r2SCAN meta-GGA gives InCd₂NaO₄ [I4̄2m] a volume of 16.0 Å³ per atom. r2SCAN meta-GGA gives Al₂Pd [I4/mmm] a volume of 14.9 Å³ per atom. r²SCAN+rVV10 predicts that CuTeCl₆ [C2] has a volume of 27.0 Å³ per atom. r2SCAN meta-GGA gives Al₃Ni₂Ti₃ [P6̄2m] a volume of 14.7 Å³ per atom. r²SCAN+rVV10 predicts that TiFr₂S₃ [Cmcm] has a volume of 31.9 Å³ per atom. r2SCAN meta-GGA predicts that MnLi₂H₅ [Pmn2₁] has a volume of 6.8 Å³ per atom. r²SCAN+rVV10 predicts that GeTaS₃ [Pnma] has a volume of 23.0 Å³ per atom. r2SCAN meta-GGA predicts that ZrLa [Pbcm] has a volume of 30.8 Å³ per atom. r²SCAN+U gives Tutton salt Cs₂Mn(SeO₄)₂·6H₂O a volume of 12.7 Å³ per atom. r2SCAN meta-GGA predicts that Sn₂Rh₂Ba₃ [Pbcm] has a volume of 30.0 Å³ per atom. r2SCAN meta-GGA predicts that AgCu₄Ti [F4̄3m] has a volume of 13.2 Å³ per atom. r2SCAN meta-GGA gives Cr₂V₂Ti [Cmcm] a volume of 13.8 Å³ per atom. r²SCAN+rVV10 gives C₁₁H₁₇Cl₃O₄ [P2₁] a volume of 9.6 Å³ per atom. r2SCAN meta-GGA predicts that PdSi4P4 [P1] has a volume of 18.0 Å³ per atom. r2SCAN meta-GGA gives Co₄Fe [I4/m] a volume of 11.1 Å³ per atom. r2SCAN meta-GGA gives Ru₆NiTa₅ [Immm] a volume of 15.2 Å³ per atom.